DFT results

| Crystal | Case | Functional | Remark | ICOHP_avg before modification (unbroken backbonds to Ir neighbors, lifted surface Ir coordinated to 6 added F) [eV] | Post-modification mean ICOHP of intact back-bonds to Ir, for lifted surface Ir bonded to 6 added F [eV] |
|---|---|---|---|---|---|
| Ir(100) surface carrying 27.2 adsorbed fluorine atoms per nm², with no termination before adsorption | in-plane supercell area: 1.18 nm2 | r²SCAN+rVV10 | a rebuilt layer, which a real surface needn't reach; from a provisional projection | -1.69 | -0.06 |